Computed values

* the reaction Si2H6* → SiH3SiH2* + H* on Mo(110) precovered with 8.9 Cl per nm², 1.12 nm² cell: harmonic transition-state theory on r2SCAN+rVV10//rev-vdW-DF2 (remark: the same calculation in rev-vdW-DF2 missed its lab check on clean surfaces' barriers; the layer rearranges into a higher form than its reference, and a lower one may exist; the barrier may be far too high, as the top wasn't joined to the reactant; getting through the layer probably has a higher barrier; no saddle, as the path falls straight to the products) common logarithm of the reaction probability per surface collision from the gas phase at 300 °C, layer blocking not included -6.2
* the reaction O2* → 2 O* on Ru(0001) precovered with 5.9 O per nm², 1.02 nm² cell: harmonic transition-state theory on optB88-vdW//rev-vdW-DF2 (remark: the same calculation in rev-vdW-DF2 missed its lab check on clean surfaces' barriers; any barrier to entering the layer is left out; no saddle, as the path falls straight to the products) common logarithm of the reaction probability per surface collision from the gas phase at 300 °C, layer blocking not included 0.0